DFT results

CoCa₃N₃ in Cmcm by r²SCAN => me* along b 1.1 m0, electron m* (∥ c) 3.9 m0, electron effective mass along [100] 4.1 m0
KGeBrF₂ in P2₁/m by r2SCAN+rVV10 => electron effective mass along [100] 0.34 m0, me* along b 4.2 m0
Sm₂B₄O₉ in P1̄ by r²SCAN => electron m* at 12° relative to [11̄0] 4.3 m0, electron m* at 18° relative to [110] 4.4 m0, effective mass of electrons at an angle of 5° to the crystallographic c axis 14 m0
YHo₂Rb₃S₆ in C2/m by r2SCAN+rVV10 => electron effective mass along [100] 0.49 m0, me* along b 0.49 m0, effective mass of electrons along the ab-plane normal 0.67 m0
Mn₅HgCl₁₂ in C2/m by r2SCAN+U+rVV10 => electron effective mass along [100] 1.9 m0, me* along b 1.9 m0, effective mass of electrons along the ab-plane normal 13 m0
CaTiSnP₃O₁₂ in R3c by r2SCAN+U => electron effective mass in the ab plane 0.59 m0, electron m* (∥ c) 0.58 m0
Tl₄AtBr₃ in Cmmm by r2SCAN+rVV10 => me* along b 0.32 m0, electron m* (∥ c) 0.34 m0, electron effective mass along [100] 0.35 m0
TlSbF₆ in R3̄m by r²SCAN => electron effective mass in the ab plane 0.88 m0, electron m* (∥ c) 1.3 m0
UPtNaS₃ in Cmcm by r²SCAN => electron effective mass along [100] 3.0 m0, me* along b 7.9 m0, electron m* (∥ c) 9.1 m0
LiH2I in Cmcm by r2SCAN+rVV10 => electron effective mass along [100] 0.33 m0, electron m* (∥ c) 0.72 m0, me* along b 1.5 m0
ScSr₂LiB₄O₁₀ in P2₁/c by r²SCAN => me* along b 3.4 m0, electron effective mass in a direction tilted 13 degrees from the perpendicular to the ab plane 24 m0, me* at 13° from a 44 m0
orthorhombic BaCl₂ by r2SCAN+rVV10 => electron m* (∥ c) 0.67 m0, electron effective mass along [100] 0.71 m0, me* along b 0.73 m0
Tl2Ba2S3 in C2/m by r2SCAN+rVV10 => me* along b 0.42 m0, me* at 8° from a 0.97 m0, electron effective mass in a direction tilted 8 degrees from the perpendicular to the ab plane 1.4 m0
NbMg₂Li₃O₆ in Fddd by r²SCAN => electron effective mass along [100] 1.2 m0, electron m* (∥ c) 1.7 m0, me* along b 3.9 m0
C₈H₉FN₆O in P1̄ by r2SCAN+rVV10 => me* at 19° from b 1.8 m0, electron m* at 12° relative to [111] 4.7 m0, me* at 9° from a 26 m0
WKRb₂O₃F₃ in Fmm2 by r²SCAN => electron m* (∥ c) 4.0 m0, me* along b 4.5 m0, electron effective mass along [100] 17 m0